rock-salt BiY by r²SCAN with spin-orbit coupling → inversion energy by r2SCAN (negative if inverted) -0.21 eV
Li2AgBi [F-43m] by r²SCAN with spin-orbit coupling → inversion energy by r2SCAN (negative if inverted) -1.16 eV